1. hydrolysis of the Al–P bond in the AlP cluster model AlCl2(H2O)-PH2 by H2O in aqueous solution, hydrolysis in pure water, 3 additional explicit water molecules: ωB97M-V/SMD//B3LYP-D4 (remark: this method missed its lab check; includes the metal's uptake of water; the metal may hold too few waters) Gibbs energy of the reactant complex relative to the separated reactants (25 °C) -6.8 kJ/mol, Gibbs energy of the first transition state relative to the separated reactants (H transfer, 25 °C) 31.1 kJ/mol, Gibbs energy of the intermediate relative to the separated reactants (with the bond whole and no new group other than water on the metal, 25 °C) -63.5 kJ/mol, Gibbs energy of the second transition state relative to the separated reactants (Al-P breaks, 25 °C) -62.7 kJ/mol, Gibbs energy of the product complex relative to the separated reactants (25 °C) -88.2 kJ/mol
2. (La, Al) co-substituted perovskite BaTiO3 (3 La on Ba sites and 3 Al on Ti sites per 8 formula units), a single stress-free quasirandom cell with Cm symmetry, pseudocubic lattice constants a ≤ b ≤ c: PBEsol on r2SCAN+rVV10 geometries (remark: this method missed its lab check) optical permittivity along a 5.72, optical permittivity along b 5.80, optical permittivity along c 5.80
3. the reactant complex of the gas-phase protolysis SnCl2 + (CH3)3CNH2 → Sn((CH3)3CNH)Cl + HCl, singlet: r2SCAN-D4//ωB97X-D3(BJ) (remark: not checked against measurements) enthalpy at 298 K relative to the separated reactants -109.9 kJ/mol
4. polar orthorhombic (Pca21) HfO2 with Y on 6.25% of the cation sites and compensating vacancies on 1.56% of the O sites, with the dopants filling adjacent cation planes in turn, normal to the polar phase's b axis, stress-free, Hf30Y2O63 cell, single domain, axis 1 the long one and 3 along the polarization as counted from fluorite: r2SCAN+rVV10 clamped-ion piezoelectric constant e33 0.57 C/m², internal-strain part of the piezoelectric constant e33 -2.10 C/m², clamped-ion elastic constant C33 442 GPa
5. second intermediate in the aqueous oxidation of the Si-Ge bond of SiH(OH)2-GeH3 (a cluster model of SiGe) by H2O2 with F⁻, 3 further explicit waters, etchant at 1 mol/L, its parts already together, multistep oxidation; at this point: with the bond broken and a new group on the center: ωB97M-V/SMD//B3LYP-D4 intrinsic atomic orbital charge on the central Si 1.74 e, intrinsic atomic orbital charge on the leaving Ge -0.35 e, Si-F Wiberg bond order (new bond) 0.60
6. amorphous 5:1:3 indium-gallium-zinc oxide, O atom (neighbours Ga at 1.89 Å (which has 4 O), Zn at 1.92 Å (4 O), Zn at 2.04 Å (4 O); 3.27 Å from the defect) at interstitial H (charge -1; as H on metal; nearest metals In at 1.8 Å, In at 1.9 Å, Zn at 2.7 Å, Zn at 3.4 Å and In at 3.4 Å): r2SCAN ΔSCF (remark: not checked against measurements; a learned potential made the glass; usually not the lowest form at this charge; includes a lasting rearrangement of the glass; without the cell's charged background, about 0.2 eV higher per unit of positive charge) core-level O 1s binding-energy shift (relative to its element's mean in the defect-free film) 0.13 eV
7. amorphous 1:2:1 indium-gallium-zinc oxide, O atom (bonded to 1 In, 1 Ga and 2 Zn; 3.25 Å from the defect) at interstitial H (charge -1; as H on metal; nearest metals Zn at 1.6 Å, Ga at 1.9 Å, Ga at 3.0 Å, Ga at 3.1 Å and Ga at 3.2 Å): r2SCAN (remark: such values missed their lab check; a learned potential made the glass; usually not the lowest form at this charge) quadrupole coupling C_Q of ¹⁷O -2.69 MHz, field-gradient asymmetry η 0.05
8. cubic Al3Sc in Pm-3m, randomly distributed substitutional Ru on Al sites, concentration 4% on the aluminum sublattice, 2.9 per 100 sites overall, frozen ions, orientationally averaged: r2SCAN + Kubo-Greenwood on PBEsol geometries residual resistivity 65.1 μΩ cm, residual resistivity per defect concentration 23 μΩ cm per % of sites
9. reaction AlH(CH3)I* → AlHI* + CH3* on θ-CuAl2(101): non-spin-polarized r2SCAN+rVV10//rev-vdW-DF2 (remark: the same calculation in rev-vdW-DF2 missed its lab check; these minima needn't be the lowest) forward barrier from the local minimum just before the transition state 0.011 eV, reverse barrier from the local minimum just after the transition state 0.184 eV
10. [CeF2(H2O)6]⁺(aq) + F⁻(aq) ⇌ [CeF3(H2O)4](aq) + 2 H2O: PBE0-D3(BJ)/SMD//B3LYP-D4 with no outer waters (remark: the same calculation in ωB97M-V/SMD missed its lab check; the method's mean absolute error on like measurements is 10.0 log units) log10 of the binding constant at 25 °C 13.8
11. oxygen vacancy with an added fluorine atom near the interface of orthorhombic Hf0.5Zr0.5O2(100) deposited on amorphous SiO2, located 0.3 Å inside the orthorhombic Hf0.5Zr0.5O2 layer from interface 2: HSE06 (remark: one site in one model; the defect moves or rebonds away from this site; includes a wider rearrangement of the stack; not checked against measurements) binding energy (positive if bound) relative to a free F atom (charge +1 before and after) 6.09 eV, binding energy (positive if bound) relative to a free F atom (Fermi level at the VBM of orthorhombic Hf0.5Zr0.5O2) 1.66 eV, binding energy (positive if bound) relative to a free F atom (Fermi level at mid-gap of orthorhombic Hf0.5Zr0.5O2) 4.44 eV, binding energy (positive if bound) relative to a free F atom (Fermi level at the CBM of orthorhombic Hf0.5Zr0.5O2) 3.17 eV
12. gas-phase dissociation CoCp(CO)(NMe3)⁺ → CoCp(CO) + NMe3⁺: ωB97M-V//ωB97X-D3(BJ) (remark: not checked against measurements) dissociation energy at 0 K 2.72 eV
13. Zn-doped Si3Ge (P-4m2, 6.25% of Ge sites substituted, 7.5×10²⁰ cm⁻³), ordered alloy, neutral dopants in a periodic supercell, undoped r2SCAN lattice parameters, without SOC: r2SCAN (remark: not checked against measurements) energy of the conduction valley at 0.33 of the way from Γ to Z relative to the band edge (undoped host) 0.189 eV, change on doping in the energy of the conduction valley at 0.33 of the way from Γ to Z relative to the band edge -0.020 eV
14. 3C-SiC (F-43m) with Mn on 3.12% of the Si sites (1.5×10²¹ cm⁻³), periodic array of neutral dopants, at the undoped r2SCAN lattice, no spin-orbit coupling: TASK on r2SCAN geometries (remark: not checked against measurements; the conduction band edge is ill-defined) shift on doping of the lowest level into which the conduction band edge splits (majority spin) -0.612 eV, spectral weight of the lowest level into which the conduction band edge splits (majority spin) 21 %, shift on doping of the second-lowest level into which the conduction band edge splits (majority spin) 0.331 eV, spectral weight of the second-lowest level into which the conduction band edge splits (majority spin) 75 %
15. HCO adsorbed on Mo(110) precovered with 2.9 (CH3)3CN per nm², 1.75 nm² cell: rev-vdW-DF2 (remark: this method missed its lab check on clean surfaces; the clean surface's cell may differ in width) change in adsorption energy from the clean surface (positive if weaker) 0.36 eV
16. low quartz (SiO2), Hf_Si-P_Si, charge 0, spin 1/2, about C1 symmetry, nucleus: Hf with 5 O at 1.91 to 2.82 Å, part of the defect, 3.17 Å from the atom with the most spin: r2SCAN on HSE06 geometries (remark: this charge is never the stable one) net spin on the atom (in its Voronoi cell) 0.002 electrons